Calculated properties

r2SCAN+rVV10 with HSE06 band edges run on P63/mmc MoS2(0001) on I-42d ZnCN2(110) finished: valence offset (film less substrate) = 1.69 eV, conduction offset (film less substrate) = -1.78 eV